LDA on r2SCAN+rVV10 geometries predicts that the TiN/o-Hf0.5Zr0.5O2/TiN stack in short circuit ((001)-oriented Pca2_1 film, Ti-terminated (111) electrodes) (8 cation planes thick, ordered alloy, rock-salt TiN strained to fit the film, abrupt single-domain model, polarization counted from cubic fluorite, with Ti in place of all the outermost cations at its top interface, polarized away from the top interface) (remark: not checked against measurements; the film became distorted at an interface; the reference film became distorted at an interface) has a shift of the top interface's electron barrier from the stoichiometric interface's of 0.36 eV.
PBEsol on r2SCAN+rVV10 geometries predicts that the short-circuited Mo(110)/Pca2_1-Hf0.5Zr0.5O2(001)/Mo(110) heterostructure (8 cation planes thick, ordered alloy, bcc Mo strained to fit the film, single domain, polarization counted from cubic fluorite, with Ge in place of all the outermost cations at its top interface, polarized toward the top interface) (remark: not checked against measurements; an interface reacted) has a shift of the top interface's electron barrier from the stoichiometric interface's of -0.37 eV.